First-principles data

Compound & Case & Method & Remark & Result \\
\hline
Cl substituting for Si at the coincidence interface of Pnma NiSi(010) with two sheets of graphene & substituting for Si 0.9 Å from the interface plane, one solute atom per 1.13 nm², matched at 4:21 surface cells, rotated by 12.6°, graphene strained by 2.4% and 1% & r2SCAN+rVV10 & not checked against measurements; an idealized interface, with no sites tried inside the graphene & energy of the segregated solute minus that of the solute on a substitutional site in bulk NiSi -2.98 eV \\
copper substituted for silicon at the (011) twin boundary in MnP-structured NiSi & one solute atom per 0.66 nm² & r²SCAN & not checked against measurements & segregation energy at the most stable site, relative to a substitutional site in bulk NiSi (negative = favorable segregation) 0.10 eV \\